DFT results

Formula & Space group & System & Functional & Remark & Result \\
\hline
Mo$_{3}$Si (trimolybdenum silicide) & Pm$\bar{3}$n & Cl hopping between interstitial positions, highest saddle point along the three-dimensional migration path, Cl adjacent to 3 Mo and 2 Si & DFT-r2SCAN & - & Cl Bader charge -1.00 e; volume of the Cl atom's Bader basin 13.3 Å3 \\
interstitial H atom beneath the TaSi$_{2}$(10$\bar{1}$2) surface with Si termination & - & 9.8 H/nm² adlayer (10 per cell), weakest-bound atom placed in its most stable position 2.15 to 4.3 Å beneath the surface, all others adsorbed & RPBE on rescaled rev-vdW-DF2 geometries & the same calculation in rev-vdW-DF2 missed its lab check on pure metals; reference state: metastable, as a structure with another adatom moved lies lower & relative energy (on-surface hydrogen taken as zero) 0.86 eV \\
amorphous phase of In-Ga-Zn-O with 2:3:1 cation stoichiometry & - & O atom (bonded to 3 Ga; 2.48 Å from the defect) at an O vacancy (charge 0; the missing O was bonded to 2 In and 1 Ga; nearest metals Ga at 1.5 Å, In at 2.4 Å, In at 2.5 Å, Zn at 2.9 Å and Ga at 2.9 Å) & DFT-r2SCAN & such values missed their lab check; a learned potential made the glass & ¹⁷O quadrupole coupling C_Q (eQV_zz/h) 6.08 MHz; asymmetry parameter of the nuclear quadrupole interaction 0.28 \\
elementary step Hf(NH)Cl$_{2}$* → HfCl$_{2}$* + NH* on HfN(100) with mixed Hf/N termination & - & - & RPBE//rev-vdW-DF2 & - & E$_{TS}$ − E$_{IS}$, with the adsorbed reactant as initial state 2.01 eV \\
reactant complex of the gas-phase ligand exchange RhCl3 + Al(N(CH3)2)3 → Rh(N(CH3)2)Cl2 + Al(N(CH3)2)2Cl & - & in the singlet electronic state & ωB97X-D3(BJ) & - & Rh–Al bond length (additional bond between the reactants) 2.31 Å; Rh-Al Mayer bond order (extra bond between the reactants) 0.37; Rh–N bond length (additional bond between the reactants) 2.37 Å; Rh-N Mayer bond order (extra bond between the reactants) 0.25; net Hirshfeld charge on the first reactant moiety -0.45 e \\
W-doped Σ7 (321)[$\bar{1}$11] symmetric tilt grain boundary in fcc Rh & - & A = 0.81 nm² per solute & RPBE & only its sign in r2SCAN was checked against measurements & Rice-Wang embrittlement energy per solute atom, signed negative for embrittlers and positive for cohesion enhancers, solute at its lowest-energy site on either fracture surface -0.26 eV \\
decomposition of surface-bound CH$_{3}$OH to surface-bound CH$_{3}$O and H on Si-terminated ZrSi$_{2}$(021) (c < a < b) & - & - & optB88-vdW//rev-vdW-DF2 & not checked against measurements & ΔE$_{rxn}$ (species adsorbed separately) -1.51 eV \\
MoC (molybdenum monocarbide) & P$\bar{6}$m2 & solute Sn atoms, Δμ$_{i}$ ≤ 0 and vacancy E$_{f}$ ≥ 0 as the only bounds on the rich limits, no limits from other compounds & RPBE on r2SCAN geometries & not checked against measurements & activation energy for interstitial diffusion at equilibrium under Mo-rich conditions, referenced to the most stable site 9.00 eV; activation energy for interstitial diffusion at equilibrium under C-rich conditions, referenced to the most stable site 9.37 eV \\
amorphous ternary oxide containing indium and zinc in a mole ratio of 1 to 5 & - & O atom (bonded to 4 Zn; 2.55 Å from the defect) at an O vacancy (charge +2; the missing O was bonded to 1 In and 3 Zn; nearest metals Zn at 2.4 Å, Zn at 2.5 Å, Zn at 2.7 Å, Zn at 3.1 Å and In at 3.1 Å) & LAK on r2SCAN geometries & such values missed their lab check; a learned potential made the glass; includes a lasting rearrangement of the glass & ¹⁷O quadrupole coupling C_Q (eQV_zz/h) -2.08 MHz \\
Ag (silver) & Fm$\bar{3}$m & W diffusion via vacancies, on the Ag sublattice, in a pair with one Ag vacancy & RPBE on r2SCAN geometries & the same calculation in r2SCAN missed its lab check on differences between solutes & E$_{a}$ for diffusion, equilibrium c$_{v}$ 1.73 eV; activation energy of diffusion at a fixed vacancy concentration 1.09 eV \\
Zn4SeS3 & P-43m & Ag on Zn's site, an ordered alloy, in the growth that favours it most, with chemical potentials relative to the elements of -0.18 eV for Ag and -1.66 eV for Zn & r2SCAN with HSE06 band edges + a polaron self-interaction correction & not checked against measurements & formation energy (charge 0, Fermi level at VBM) 1.03 eV \\
HfAl$_{3}$ & I4/mmm & isolated 1.17 nm thick (112) slab, D0_22, 5 atomic layers thick, T = 300 K, transport along [1$\bar{1}$0] & DFT-r2SCAN & not checked against measurements & conductance per unit width in the ballistic limit (Fermi energy shifted by -0.2 eV) 5.14 G₀/nm; conductance per unit width in the ballistic limit (Fermi energy shifted by -0.1 eV) 4.69 G₀/nm; conductance per unit width in the ballistic limit (Fermi energy shifted by +0.1 eV) 5.65 G₀/nm; conductance per unit width in the ballistic limit (Fermi energy shifted by +0.2 eV) 5.33 G₀/nm \\